Calculated properties

With r2SCAN ΔSCF on r2SCAN+rVV10 geometries, we obtain for a C atom (in C5H7O2; bonded to H and 2 C, and to C of the surface) of reacted acetylacetone (enol) (split into C5H7O2 (on C) and H (on C)) on diamond(100)-2×1, clean, symmetric-dimer model (coverage 0.99 × 10¹⁴ cm⁻²) (remark: not checked against measurements; other products may be lower) a C 1s core-level shift (CLS) referenced to the C with H and 2 C as bonded neighbors in an isolated Hacac molecule of 0.28 eV, an initial-state part of the C 1s shift (relative to C bonded to H and 2 C in gaseous Hacac) of 1.76 eV and a final-state (screening) part of the C 1s shift (relative to C bonded to H and 2 C in gaseous Hacac) of -1.48 eV. Calculations on the gas-phase reaction HfCpCl3 + Si(OH)(OSiH3)3 → Hf(OH)Cl3 + Si(OSiH3)3(cyclo[CHCHCHCHCH]) (second reactant: a molecular model of a lone silanol; surface modeled: silica) with r2SCAN-D4//ωB97X-D3(BJ) (remark: not checked against measurements; the saddle lies below the separated products; another of the model's groups binds in the highest saddle, which may lie too low) yield an enthalpic barrier at 298 K from infinitely separated reactants along the singlet reaction path of 102.8 kJ/mol. With PBEsol on HSE06 geometries, we obtain for the (Ti_In–Zn_In) defect complex in bixbyite In2O3 (space group No. 206) (charge +1, spin 1/2, on the In site with 6 O at a mean 2.19 Å and the In site with 6 O at a mean 2.19 Å, about C1 symmetry, nucleus: Ti with 6 O at 1.88 to 2.16 Å, part of the defect, 5.7 Å from the atom with the most spin) (remark: a lower, rearranged state exists) a net unpaired spin inside the atomic Voronoi polyhedron of -0.002 electrons. With harmonic transition-state theory on rev-vdW-DF2, we obtain for the reaction AlH3(N(CH3)3)* → AlH2(N(CH3)3)* + H* on Al-terminated Al3Ti(110) precovered with 7.1 Br per nm² (1.4 nm² surface supercell) (remark: this method missed its lab check on clean surfaces' barriers; the surface itself rearranges; an adsorbed state may be short-lived; the layer has a lower arrangement that the search missed; the layer rearranges into a higher form than its reference, and a lower one may exist; the search may have missed a lower arrangement of the layer; may include a further rebuilding of the surface; may be too fast, as any rise to the separated fragments isn't counted) a decadic logarithm of the forward rate coefficient in s⁻¹ at 200 °C of 7.4, a decadic logarithm of the forward rate coefficient in s⁻¹ at 300 °C of 8.4 and a decadic logarithm of the forward rate coefficient in s⁻¹ at 400 °C of 9.1. Calculations on the band of the antisymmetric B-H stretch of BH2 bonded to Si (one mode per cell) at the reacting site after the step BH3(g) → BH2* + H* (at the two atoms of one dimer (bare Si and bare Si)) on clean Si0.5Ge0.5(001)-2×1 (2.5 nm² cell) with rev-vdW-DF2 (remark: the product may have lower forms) yield a mean bond length ⟨r⟩ of the stretching bonds of 1.202 Å. Calculations on the (O_N–V_N) defect complex in 2H-AlN (q = -1, point group Cs) with PBEsol at r2SCAN's lattice yield an average distance between the defect O atom and 2 neighboring Al atoms of 1.828 Å. Calculations on a Zn atom (neighbours O at 1.87, 1.95, 2.17 and 2.27 Å; nearest metal Ga at 3.14 Å; 3.82 Å from the defect) at an O vacancy (charge +2; the missing O was bonded to 3 In and 1 Ga; nearest metals In at 2.0 Å, In at 2.2 Å, Ga at 2.4 Å, In at 2.8 Å and Zn at 3.6 Å) in underdense amorphous InGaZnO4 of density 4.75 g/cm³ with DFT-r2SCAN (remark: such values missed their lab check; a learned potential made the glass; includes a lasting rearrangement of the glass; the sign means little, as η is near 1) yield a zinc-67 quadrupolar coupling C_Q of 45.1 MHz and an asymmetry ηQ of the quadrupole coupling tensor of 0.85. With HSE06 on r2SCAN geometries, we obtain for Se-doped In2O3 (Ia-3, 4.17% of O sites substituted, 1.9×10²¹ cm⁻³) (neutral dopants arranged periodically, fixed undoped r2SCAN cell, without spin-orbit interaction) (remark: not checked against measurements) a calculated mean energy of the lowest Se p level in the gap (above the valence band edge) of 0.46 eV, a calculated bottom of the lowest Se p level in the gap (above the valence band edge) of 0.32 eV, a calculated top of the lowest Se p level in the gap (above the valence band edge) of 0.62 eV, a filling of the lowest Se p level in the gap of 100 % and a share on Se of the lowest Se p level in the gap of 29 %. Calculations on the reaction Ni(iPr-dad)2* → Ni(CH3CH(CH3)NCHCHNC(CH3)CH3)(iPr-dad)* + H* on Ni/Si-terminated NiSi(111) precovered with 1.3 N(CH3)2 per nm² (1.54 nm² cell, iPr-dad: 1,4-diisopropyl-1,4-diazabutadiene) with optB88-vdW//rev-vdW-DF2 (remark: the same calculation in rev-vdW-DF2 missed its lab check on clean surfaces' barriers) yield an activation energy (Ea) relative to the adsorbed reactant state of 0.92 eV and a difference in gas-referenced transition-state energy between the covered and clean surfaces (covered − clean) of 0.47 eV. With ωB97M-V/C-PCM//B3LYP-D4, we obtain for the aqueous-phase hydrolysis of the Sc-N linkage by water in the ScF2(H2O)-NHSc(OH)2(H2O) cluster representing ScN (hydrolysis in pure water, 3 additional explicit water molecules) (remark: this method missed its lab check; includes the metal's uptake of water; the metal may hold too few waters; forms with a further bridge, which can be much lower, were left out) a free energy of the pre-reaction complex with respect to the isolated reactants at 25 °C of -103.3 kJ/mol, a G_rel(TS) referenced to separated reactants, Sc-N bond cleavage plus H transfer, 25 °C of -62.3 kJ/mol and a relative Gibbs energy of the post-reaction complex (25 °C, separated reactants as zero) of -178.9 kJ/mol. Calculations on the coherent twin boundary on (111) in AlSb (space group No. 216) (rotation twin) with LDA on r2SCAN geometries yield an electron potential energy discontinuity at the fault, positive if higher on the cation-face side of 0.004 eV. With r2SCAN+rVV10, we obtain for one Br atom on free-standing graphene with a six-atom hole (one ring) whose 6 rim atoms each carry one H (remark: barely checked against measurements) an adsorption energy at the most favorable site (isolated-atom reference, positive if exothermic) of 1.35 eV, a deepest-site binding energy relative to ½ Br2 (negative if favourable) of -0.20 eV and an energy of the most stable site referenced to the pristine-sheet adatom of -0.61 eV. Calculations on a C atom (bonded to 3 H and Al) of gaseous dichloro(methyl)aluminium (AlMeCl2) (isolated molecule) with all-electron r2SCAN ΔSCF on r2SCAN+rVV10 geometries (remark: its lab check passed, but lacked some of these elements) yield a carbon 1s core-electron binding energy shift (ΔCEBE) from C bonded to 4 H in gaseous CH4 of -0.47 eV. With optB88-vdW on rev-vdW-DF2 geometries, we obtain for an ordered monolayer of the sulfonic acid C10H5F17O3S (R-SO3H → RSO3* + ½ H2, R = 1H,1H,2H,2H-perfluorodecyl) on unmodified RuAl (110) surface (grafting density 2.66 molecules/nm², 1 per simulation cell) (remark: not checked against measurements; r2SCAN+rVV10's magnetism here may be an artefact; noisy by about 0.05 eV) a Φ_bare of 4.91 eV. With optB86b-vdW, we obtain for a parallel SnS2 (top)/ZrS2 (bottom) bilayer along the AbC AbC → AbC BcA sliding path (stacking listed bottom to top, anions in uppercase, layers strained to a common in-plane lattice constant) (remark: not checked against measurements; this method probably binds layers somewhat too strongly) an interlayer binding energy for AbC AbC stacking of 21.16 meV Å⁻², a sliding barrier out of AbC AbC stacking of 24.75 meV per unit cell, an Eb per area for sliding from AbC AbC stacking order of 2.131 meV Å⁻² and a sliding barrier out of AbC BcA stacking of 6.49 meV per unit cell. With DFT-r2SCAN, we obtain for Y migration by the vacancy mechanism in ScAl (space group Pm-3m) (starting from Y on Al's site and a vacancy of Al, whose lowest pair has Y moved to Sc's site) (remark: not checked against measurements; the host rearranges differently round the pair and the lone vacancy) an Eb(solute–vacancy), with Eb > 0 for attraction of 0.65 eV.